{"compound": "HgRb₂PoS", "space_group": "P2₁/m", "method": "r²SCAN+rVV10", "formation enthalpy [eV atom⁻¹]": -0.87}
{"compound": "U₂La₂Se₉", "space_group": "Pmma", "method": "r²SCAN+rVV10", "formation enthalpy [eV atom⁻¹]": -1.67}
{"compound": "Rh₆MgSiAs₃", "space_group": "P6̄m2", "method": "r2SCAN meta-GGA", "highest zero-field quadrupole resonance frequency of the As nuclei [MHz]": 30.9}
{"compound": "OsHgCa₂O₆", "space_group": "R3", "method": "r2SCAN meta-GGA", "formation enthalpy [eV atom⁻¹]": -1.86}